First-principles data

crystal; case; functional; remark; result
the reaction SiClI2* → SiClI* + I* on Si-terminated C54-TiSi2(111); -; harmonic transition-state theory on optB88-vdW//rev-vdW-DF2; the same calculation in rev-vdW-DF2 missed its lab check on barriers; "log10 of the rate constant of the forward reaction in s⁻¹ at 200 °C 11.4; log10 of the rate constant of the forward reaction in s⁻¹ at 300 °C 11.6; log10 of the rate constant of the forward reaction in s⁻¹ at 400 °C 11.7; log10 of the reverse reaction rate per site in s⁻¹ at unit coverages and 300 °C 10.1"
the reaction HCO* → CO* + H* on Rh(111); -; harmonic transition-state theory on r²SCAN+rVV10//rev-vdW-DF2; "the same calculation in rev-vdW-DF2 missed its lab check on barriers; the slab's lower magnetic state isn't used"; "log10 of the rate constant of the forward reaction in s⁻¹ at 200 °C 10.7; log10 of the rate constant of the forward reaction in s⁻¹ at 300 °C 11.2; log10 of the rate constant of the forward reaction in s⁻¹ at 400 °C 11.5; log10 of the reverse reaction rate per site in s⁻¹ at unit coverages and 300 °C -0.2"
BH3* + Cl* → BH2* + HCl* step on the (111) surface of Ni; -; harmonic transition-state theory on rev-vdW-DF2; "this method missed its lab check on barriers; probably too high; only an estimate, as no saddle converged"; "lg(kf/s⁻¹) at 200 °C, site-normalised, unit coverages -2.3; lg(kf/s⁻¹) at 300 °C, site-normalised, unit coverages 1.1; lg(kf/s⁻¹) at 400 °C, site-normalised, unit coverages 3.4; log10 of the reverse reaction rate per site in s⁻¹ at unit coverages and 300 °C 12.1"
reaction cyclo[CCHCHCHCHCH]* → cyclo[CCCHCHCHCH]* + H* on Si-terminated TiSi(210) (axes b < c < a); -; harmonic transition-state theory on r²SCAN+rVV10//rev-vdW-DF2; the same calculation in rev-vdW-DF2 missed its lab check on barriers; "log10 of the rate constant of the forward reaction in s⁻¹ at 200 °C 3.4; log10 of the rate constant of the forward reaction in s⁻¹ at 300 °C 5.1; log10 of the rate constant of the forward reaction in s⁻¹ at 400 °C 6.4; log10 of the reverse reaction rate per site in s⁻¹ at unit coverages and 300 °C 7.6"
reaction Ir(MeCp)(cod)* → Ir(cyclo[CCH2CH2CHCHCH2CH2CH])(MeCp)* + H* on Ir(111); cod: 1,5-cyclooctadiene; harmonic transition-state theory on rev-vdW-DF2; "this method missed its lab check on barriers; no saddle was found on the path"; "log10 of the rate constant of the forward reaction in s⁻¹ at 200 °C 10.0; log10 of the rate constant of the forward reaction in s⁻¹ at 300 °C 10.4; log10 of the rate constant of the forward reaction in s⁻¹ at 400 °C 10.7; log10 of the reverse reaction rate per site in s⁻¹ at unit coverages and 300 °C -11.8; log10 of the reactive sticking probability at 300 °C 0.0"
reaction Mo(acac)* → Mo(CH3C(O)CHC(CH2)O)* + H* on Mo(111); acac: acetylacetonate; harmonic transition-state theory on RPBE//rev-vdW-DF2; -; "log10 of the rate constant of the forward reaction in s⁻¹ at 200 °C 7.9; log10 of the rate constant of the forward reaction in s⁻¹ at 300 °C 8.7; log10 of the rate constant of the forward reaction in s⁻¹ at 400 °C 9.3; log10 of the reverse reaction rate per site in s⁻¹ at unit coverages and 300 °C 4.7"
reaction Ni(iPr-amd)2* + H* → Ni(iPr-amd)* + HiPr-amd* on Al/Ni-terminated NiAl(110); HiPr-amd: N,N'-diisopropylacetamidine, iPr-amd: N,N'-diisopropylacetamidinate; harmonic transition-state theory on r²SCAN+rVV10//rev-vdW-DF2; "the same calculation in rev-vdW-DF2 missed its lab check on barriers; the saddle is only one stage's, and another may be higher; DFT didn't follow the whole path"; "lg(kf/s⁻¹) at 200 °C, site-normalised, unit coverages 6.1; lg(kf/s⁻¹) at 300 °C, site-normalised, unit coverages 7.3; lg(kf/s⁻¹) at 400 °C, site-normalised, unit coverages 8.1; log10 of the reverse reaction rate per site in s⁻¹ at unit coverages and 300 °C -1.7"
reaction Mo((CH3)3CN)2(N(CH3)2)2* → Mo((CH3)3CN)2(N(CH3)2)* + N(CH3)2* on Si-terminated tetragonal MoSi2(112); -; harmonic transition-state theory on rev-vdW-DF2; "this method missed its lab check on barriers; the saddle has no imaginary mode on a rigid slab; the barrier may be too low, as DFT didn't follow the whole path"; "log10 of the rate constant of the forward reaction in s⁻¹ at 200 °C 9.8; log10 of the rate constant of the forward reaction in s⁻¹ at 300 °C 10.4; log10 of the rate constant of the forward reaction in s⁻¹ at 400 °C 10.8; log10 of the reverse reaction rate per site in s⁻¹ at unit coverages and 300 °C -3.9; log10 of the reactive sticking probability at 300 °C 0.0"
the reaction Ru(PhEt)(chd)* + O* → Ru(cyclo[C(CHCH3)CHCHCHCHCH])(chd)* + OH* on Ru(0001) precovered with 5.0 O per nm²; 1.59 nm² cell, PhEt: ethylbenzene, chd: 1,3-cyclohexadiene; harmonic transition-state theory on rev-vdW-DF2; "this method missed its lab check on clean surfaces' barriers; may be too fast, as any rise to the separated fragments isn't counted"; "lg(kf/s⁻¹) at 200 °C, site-normalised, unit coverages -0.9; lg(kf/s⁻¹) at 300 °C, site-normalised, unit coverages 1.7; lg(kf/s⁻¹) at 400 °C, site-normalised, unit coverages 3.5"
surface step SiH3OC(CH3)(CHC(CH3)(O))* → acac* + SiH3* on the Ni/Si-terminated NiSi(111) surface; acac: acetylacetonate; harmonic transition-state theory on optB88-vdW//rev-vdW-DF2; "the same calculation in rev-vdW-DF2 missed its lab check on barriers; a lower, chelated state may have been missed"; "log10 of the rate constant of the forward reaction in s⁻¹ at 200 °C 7.9; log10 of the rate constant of the forward reaction in s⁻¹ at 300 °C 8.6; log10 of the rate constant of the forward reaction in s⁻¹ at 400 °C 9.1"
reaction Al(N(CH3)2)(dmap)* → Al(dmap)* + N(CH3)2* on Al-terminated θ-CuAl2(001); dmap: 1-dimethylamino-2-propoxide; harmonic transition-state theory on rev-vdW-DF2; "this method missed its lab check on barriers; the saddle has no imaginary mode on a rigid slab"; "log10 of the rate constant of the forward reaction in s⁻¹ at 200 °C 6.2; log10 of the rate constant of the forward reaction in s⁻¹ at 300 °C 7.6; log10 of the rate constant of the forward reaction in s⁻¹ at 400 °C 8.5; log10 of the reverse reaction rate per site in s⁻¹ at unit coverages and 300 °C 8.3"
the reaction cyclo[CH2CH2CH2CH2CH]* → cyclo[CH2CH2CH2CHCH]* + H* on Si-terminated HfSi(210) (axes b < c < a); -; harmonic transition-state theory on RPBE//rev-vdW-DF2; -; "log10 of the rate constant of the forward reaction in s⁻¹ at 200 °C 9.8; log10 of the rate constant of the forward reaction in s⁻¹ at 300 °C 10.4; log10 of the rate constant of the forward reaction in s⁻¹ at 400 °C 10.8; log10 of the reverse reaction rate per site in s⁻¹ at unit coverages and 300 °C 8.6"
AlH3Br* → AlH2Br* + H* on W(110); -; harmonic transition-state theory on r²SCAN+rVV10//rev-vdW-DF2; the same calculation in rev-vdW-DF2 missed its lab check on barriers; "log10 of the rate constant of the forward reaction in s⁻¹ at 200 °C 13.0; log10 of the rate constant of the forward reaction in s⁻¹ at 300 °C 13.0; log10 of the rate constant of the forward reaction in s⁻¹ at 400 °C 13.0; log10 of the reverse reaction rate per site in s⁻¹ at unit coverages and 300 °C 10.0"
the reaction CH3CHCH* → CH3CCH* + H* on Si-terminated MnP-type RhSi(011) (axes b < a < c); -; harmonic transition-state theory on r²SCAN+rVV10//rev-vdW-DF2; the same calculation in rev-vdW-DF2 missed its lab check on barriers; "log10 of the rate constant of the forward reaction in s⁻¹ at 200 °C 2.5; log10 of the rate constant of the forward reaction in s⁻¹ at 300 °C 4.2; log10 of the rate constant of the forward reaction in s⁻¹ at 400 °C 5.4; log10 of the reverse reaction rate per site in s⁻¹ at unit coverages and 300 °C 4.9"
reaction Ta((CH3)3CN)(N(CH3)2)(NH2)* → Ta((CH3)3CN)(NH2)* + N(CH3)2* on N-terminated ε-TaN(10-11); -; harmonic transition-state theory on rev-vdW-DF2; this method missed its lab check on barriers; "log10 of the rate constant of the forward reaction in s⁻¹ at 200 °C 3.0; log10 of the rate constant of the forward reaction in s⁻¹ at 300 °C 4.6; log10 of the rate constant of the forward reaction in s⁻¹ at 400 °C 5.8; log10 of the reverse reaction rate per site in s⁻¹ at unit coverages and 300 °C 3.7"
surface dissociation step Hf(NH2)Cl3* + * → Hf(NH2)Cl2* + Cl* on Hf/N-terminated HfN(100); -; harmonic transition-state theory on r²SCAN+rVV10//rev-vdW-DF2; "the same calculation in rev-vdW-DF2 missed its lab check on barriers; the program warned about an electronic state"; "log10 of the rate constant of the forward reaction in s⁻¹ at 200 °C 1.1; log10 of the rate constant of the forward reaction in s⁻¹ at 300 °C 3.2; log10 of the rate constant of the forward reaction in s⁻¹ at 400 °C 4.7; log10 of the reverse reaction rate per site in s⁻¹ at unit coverages and 300 °C 8.4"
AlH(CH3)2Br* + TiBr3* -> Al(CH3)2Br* + TiHBr3* on Al-terminated Al3Ti (110); -; harmonic transition-state theory on RPBE//rev-vdW-DF2; "the program warned about an electronic state; the path may rise further; only an estimate, as no saddle converged; further bonds break past the saddle"; "lg(kf/s⁻¹) at 200 °C, site-normalised, unit coverages 6.0; lg(kf/s⁻¹) at 300 °C, site-normalised, unit coverages 7.2; lg(kf/s⁻¹) at 400 °C, site-normalised, unit coverages 8.1"
reaction chain-C6* → 2 CCC* on Ni-terminated δ-Ni2Si(100) (axes b < a < c); chain-C6: a chain of bare carbon atoms; harmonic transition-state theory on r²SCAN+rVV10//rev-vdW-DF2; "the same calculation in rev-vdW-DF2 missed its lab check on barriers; the surface itself rearranges; a much lower path may exist"; "log10 of the rate constant of the forward reaction in s⁻¹ at 200 °C -7.4; log10 of the rate constant of the forward reaction in s⁻¹ at 300 °C -4.0; log10 of the rate constant of the forward reaction in s⁻¹ at 400 °C -1.6; log10 of the reverse reaction rate per site in s⁻¹ at unit coverages and 300 °C 6.7"
CH2C(CH2)N* dissociation to CH2CN* + CH2* on CoSi2(111)-Si; -; harmonic transition-state theory on RPBE//rev-vdW-DF2; -; "log10 of the rate constant of the forward reaction in s⁻¹ at 200 °C -4.4; log10 of the rate constant of the forward reaction in s⁻¹ at 300 °C -1.2; log10 of the rate constant of the forward reaction in s⁻¹ at 400 °C 1.0; log10 of the reverse reaction rate per site in s⁻¹ at unit coverages and 300 °C 3.9"
dissociation of Mo(HBr)(NH2)Br2* into Mo(NH2)Br2* and HBr* on Mo/N-terminated β-Mo2N(001); -; harmonic transition-state theory on rev-vdW-DF2; this method missed its lab check on barriers; "log10 of the rate constant of the forward reaction in s⁻¹ at 200 °C 8.5; log10 of the rate constant of the forward reaction in s⁻¹ at 300 °C 9.3; log10 of the rate constant of the forward reaction in s⁻¹ at 400 °C 9.9; log10 of the reverse reaction rate per site in s⁻¹ at unit coverages and 300 °C 8.2"
CH2C* → CH2* + C* on Ru/Si-terminated RuSi(110) (CsCl structure); -; harmonic transition-state theory on rev-vdW-DF2; this method missed its lab check on barriers; "log10 of the rate constant of the forward reaction in s⁻¹ at 200 °C -9.9; log10 of the rate constant of the forward reaction in s⁻¹ at 300 °C -5.9; log10 of the rate constant of the forward reaction in s⁻¹ at 400 °C -3.1; log10 of the reverse reaction rate per site in s⁻¹ at unit coverages and 300 °C 4.5"
reaction Co(Cp)* → Co* + (Cp)* on Co(0001); -; harmonic transition-state theory on optB88-vdW//rev-vdW-DF2; "the same calculation in rev-vdW-DF2 missed its lab check on barriers; the saddle has no imaginary mode on a rigid slab"; "log10 of the rate constant of the forward reaction in s⁻¹ at 200 °C 5.8; log10 of the rate constant of the forward reaction in s⁻¹ at 300 °C 6.9; log10 of the rate constant of the forward reaction in s⁻¹ at 400 °C 7.6; log10 of the reverse reaction rate per site in s⁻¹ at unit coverages and 300 °C 9.0"
reaction AlH(dmap)* → Al(dmap)* + H* on Cu(111); dmap: 1-dimethylamino-2-propoxide; harmonic transition-state theory on optB88-vdW//rev-vdW-DF2; the same calculation in rev-vdW-DF2 missed its lab check on barriers; "log10 of the rate constant of the forward reaction in s⁻¹ at 200 °C 12.7; log10 of the rate constant of the forward reaction in s⁻¹ at 300 °C 12.8; log10 of the rate constant of the forward reaction in s⁻¹ at 400 °C 12.9; log10 of the reverse reaction rate per site in s⁻¹ at unit coverages and 300 °C 11.7"
surface reaction MoI4* + H* → MoI3* + HI* on the Si-terminated Mo5Si3(110) surface; -; harmonic transition-state theory on r²SCAN+rVV10//rev-vdW-DF2; "the same calculation in rev-vdW-DF2 missed its lab check on barriers; only an estimate, as no saddle converged"; "lg(kf/s⁻¹) at 200 °C, site-normalised, unit coverages -1.6; lg(kf/s⁻¹) at 300 °C, site-normalised, unit coverages 0.9; lg(kf/s⁻¹) at 400 °C, site-normalised, unit coverages 2.6; log10 of the reverse reaction rate per site in s⁻¹ at unit coverages and 300 °C -2.8"